- tetragonal Sb8O8Te3S (P4/mmm): PBEsol density of electronic states g(E) within roughly 0.4 eV on either side of the Fermi level 0.131 states/eV per atom
- monoclinic Mn3IrRhSe8 (Cm), at 2 GPa: HSE12s (remark: not the ground state) net magnetization 0.85 Bohr magnetons per atom
- orthorhombic ordered In0.5Al0.5As0.5Sb0.5 (Pmc21): PET-OMAD-S (machine-learned potential) heat of formation -0.17 eV per atom
- trigonal ordered InSe0.75S0.25 (P3m1): r2SCAN+D3(BJ) heat of formation -0.68 eV per atom
- tetragonal Nb2MoRu (P4/mmm): r2SCAN density of electronic states g(E) within roughly 0.2 eV on either side of the Fermi level 0.418 states/eV per atom
- monoclinic Co2Pt3 (C2/m): MS0 net magnetization 1.00 Bohr magnetons per atom
- hexagonal tellurium disulfide (P63/mmc): r2SCAN+D3(BJ) atomic volume 24.5 Å^3/atom
- tetragonal CsNa2VSe4 (I-42m): r2SCAN computed direct band gap 1.295 eV
- monoclinic Rb2InGaAs2O (Cm): r2SCAN atomic volume 26.2 Å^3/atom
- Li3SbO4 (I4/mmm): PBEsol heat of formation -1.85 eV per atom
- tetragonal Sc5Ag4In (P4/mmm), +0.75% biaxial strain in the (001) plane: vdW-DF3-opt1 atomic volume 19.9 Å^3/atom
- trigonal ordered Hf1.5Ti0.5CTe (P-3m1): SCAN+rVV10 (remark: doubtful: it includes the strain energy of another functional's geometry) heat of formation -0.91 eV per atom
- rhombohedral CBrAs (R3m), -1.5% biaxial strain in the (0001) plane, other dimensions held: HSE06+D3 computed direct band gap 4.076 eV, hole effective mass (harmonic mean over directions) 1.258 m0
- tetragonal IrCu5 (P4/mmm): PBEsol density of electronic states g(E) within roughly 0.2 eV on either side of the Fermi level 0.641 states/eV per atom, polycrystalline shear modulus in the Voigt-Reuss-Hill approximation 66.65 GPa, isotropic Young's modulus in the Voigt–Reuss–Hill (VRH) scheme 179.5 GPa, elastic tensor component C11 280.9 GPa, elastic tensor component C12 150.8 GPa, elastic tensor component C13 173.6 GPa
- orthorhombic Nb2MoO8 (Cmm2), +1% biaxial strain in the (001) plane: PBEsol hole effective mass (harmonic mean over directions) 2.465 m0, half-trace of the in-plane stress tensor (compression negative) 4.771 GPa
- orthorhombic Pb2CdSnTe4 (Cccm): LAK computed band gap Eg 0.00 eV